Calculations on the hafnium silicide Hf2Si (space group I4/mcm) (+1% uniaxial strain along [110]) with r²SCAN+SOC yield a calculated band gap of 0.00 eV.

Calculations on LT-PtTiGe (-1.6% biaxial strain in the (001) plane) with GLLB-SC yield a calculated band gap of 1.35 eV.

Calculations on the vanadium copper selenide VCuSe2 (space group P6_3mc) with HISS (remark: doubtful: the run may have ended in a false, metastable or unconverged electronic or spin state) yield a calculated band gap of 0.57 eV.

With hybrid DFT (HSE06), we obtain for the potassium lead tin antimonide K2PbSnSb2 (space group P3m1) a calculated band gap of 0.50 eV.